Formula & Case & Theory & Nearest-neighbour distance d_NN of Ni (neighbour: B), charge +2 [Å] & Nearest-neighbour distance d_NN of Ni (neighbour: N), charge +1 [Å] & Nearest-neighbour distance d_NN of Ni (neighbour: N), charge 0 [Å] & Nearest-neighbour distance d_NN of Ni (neighbour: N), charge -2 [Å] \\
\hline
c-BN & interstitial Ni (Ni_i) & HSE06 hybrid DFT & 1.79 & 1.61 & 1.70 & 1.69 \\